Simulation summary

## tetradymite-type Bi₂Te₂Se, silicon at the tellurium position, 1 of 14 replaced
r2SCAN+D3(BJ) results
lattice constant a: 4.290 Å
lattice constant c: 30.41 Å
mean distance from the doped site to its 3 nearest neighbours: 2.769 Å
change in volume per atom: -2.487 %

## CaSn₂Te₃ (space group Immm, #71)
HSE results
lattice constant a: 4.521 Å
lattice constant b: 6.357 Å
lattice constant c: 13.59 Å
density: 5.616 g/cm³
mean distance to the nearest neighbour: 3.178 Å
shortest distance between two atoms: 3.178 Å

## Sc2CuGe2 (space group C2/m)
r²SCAN results
lattice constant a: 10.05 Å
lattice constant b: 4.053 Å
lattice constant c: 9.646 Å
density: 5.708 g/cm³
mean distance to the nearest neighbour: 2.558 Å
β of the conventional cell: 117.8 °

## Cd₃ZnS₃Se (space group Amm2, #38), gold at the cadmium position (next to 2 S and 2 Se), 1 of 12 replaced
r²SCAN results
lattice constant a: 4.093 Å
lattice constant b: 8.273 Å
lattice constant c: 11.51 Å
mean distance from the doped site to its 4 nearest neighbours: 2.540 Å
change in volume per atom: -1.121 %

## RbLiAg₂Br₄ (space group I222, #23)
r²SCAN results
lattice constant a: 7.166 Å
lattice constant b: 7.767 Å
lattice constant c: 8.554 Å

## In₂Ga₂AsSb₃ (space group Pm, #6)
r²SCAN results
lattice constant a: 7.257 Å
lattice constant b: 4.373 Å
lattice constant c: 7.631 Å

## In₃SbTe₆ (space group P2₁/m, #11), tin at the antimony position, 1 of 4 replaced
r2SCAN+D3(BJ) results
lattice constant a: 12.36 Å
lattice constant b: 4.241 Å
lattice constant c: 13.97 Å
mean distance from the doped site to its 5 nearest neighbours: 3.151 Å
change in volume per atom: -0.316 %

## Ca₂Au₃Zn₄Al (space group C222, #21)
GGA-PBEsol results
lattice constant a: 5.765 Å
lattice constant b: 5.783 Å
lattice constant c: 11.47 Å

## Ba₂CuO₄ (space group I4/mmm, #139)
r²SCAN results
lattice constant a: 4.010 Å
lattice constant c: 12.91 Å
density: 6.435 g/cm³
mean distance to the nearest neighbour: 2.161 Å
shortest distance between two atoms: 1.897 Å
observed: Ba2CuO4 (I4/mmm): a = 3.85, c = 14.6 Å (film)

## Ga₃AlP₄ (space group P3m1, #156), nickel at the aluminum position (site 1 of 2), 1 of 6 replaced
r²SCAN results
lattice constant a: 3.839 Å
lattice constant c: 25.32 Å
mean distance from the doped site to its 4 nearest neighbours: 2.267 Å
change in volume per atom: -0.708 %

## K₂NaSbCl₆ (space group R3, #146), strontium at the potassium position (site 2 of 2), 1 of 8 replaced
r²SCAN results
lattice constant a: 7.458 Å
lattice constant c: 18.62 Å
mean distance from the doped site to its 6 nearest neighbours: 2.935 Å
change in volume per atom: 1.431 %

## Sc5Ni2Sn (space group Fmmm)
r²SCAN results
lattice constant a: 10.16 Å
lattice constant b: 10.16 Å
lattice constant c: 12.41 Å

## Cs₂NaBiCl₆ (space group Fm3̄m, #225), bromine at the chlorine position, 1 of 18 replaced
r²SCAN results
lattice constant a: 10.91 Å
mean distance from the doped site to its 2 nearest neighbours: 2.851 Å
change in volume per atom: 0.975 %

## TiTa2NbC4 (space group P4/mmm)
r²SCAN results
lattice constant a: 3.142 Å
lattice constant c: 8.854 Å
density: 10.46 g/cm³
mean distance to the nearest neighbour: 2.184 Å
shortest distance between two atoms: 2.168 Å

## CaPtAl₄ (space group P2₁/m, #11), indium at the aluminum position (4-fold site), 1 of 16 replaced
r²SCAN results
lattice constant a: 4.217 Å
lattice constant b: 6.867 Å
lattice constant c: 8.173 Å
mean distance from the doped site to its 4 nearest neighbours: 2.740 Å
change in volume per atom: 1.795 %

## ZrNiInSe3 (space group Cmcm)
r²SCAN results
lattice constant a: 3.717 Å
lattice constant b: 14.39 Å
lattice constant c: 10.00 Å

## In₃Ga₃P₄Sb₂ (space group Pmm2, #25), sulfur at the phosphorus position (site 4 of 4), 1 of 8 replaced
r²SCAN results
lattice constant a: 4.183 Å
lattice constant b: 4.228 Å
lattice constant c: 17.63 Å
mean distance from the doped site to its 4 nearest neighbours: 2.567 Å
change in volume per atom: 1.140 %

## Cu3AsS4 (space group Pmn21), Zn substituting for As, 1 in 4
r²SCAN results
lattice constant a: 7.354 Å
lattice constant b: 6.389 Å
lattice constant c: 6.148 Å
mean distance from the doped site to its 4 nearest neighbours: 2.301 Å
change in volume per atom: -0.227 %

## In₅GaTeSe₅ (space group Cm, #8)
HSE06+D3 results
lattice constant a: 20.76 Å
lattice constant b: 4.029 Å
lattice constant c: 9.874 Å
density: 5.301 g/cm³
mean distance to the nearest neighbour: 2.611 Å
β of the conventional cell: 117.8 °

## ZrTiCu (space group P4/nmm, #129)
r²SCAN results
lattice constant a: 3.073 Å
lattice constant c: 10.89 Å
density: 6.543 g/cm³
mean distance to the nearest neighbour: 2.722 Å
shortest distance between two atoms: 2.628 Å

## La3Ga (space group P63/mmc), Si substituting for Ga, 1 in 6
r²SCAN results
lattice constant a: 7.212 Å
lattice constant c: 5.303 Å
mean distance from the doped site to its 12 nearest neighbours: 3.355 Å
change in volume per atom: -0.548 %

## InGaB₂As₄ (space group P1, #1)
r²SCAN results
lattice constant a: 3.717 Å
lattice constant b: 6.451 Å
lattice constant c: 6.687 Å

## Cd₂Hg₃Zn₂Te₇ (space group Cm, #8), selenium at the tellurium position (site 3 of 7), 1 of 21 replaced
r²SCAN results
lattice constant a: 7.848 Å
lattice constant b: 4.530 Å
lattice constant c: 26.19 Å
mean distance from the doped site to its 4 nearest neighbours: 2.617 Å
change in volume per atom: -0.886 %

## C15 HfCo2 (space group Fd-3m), Ni substituting for Co, 1 in 16
r²SCAN results
lattice constant a: 6.874 Å
mean distance from the doped site to its 6 nearest neighbours: 2.448 Å
change in volume per atom: -0.188 %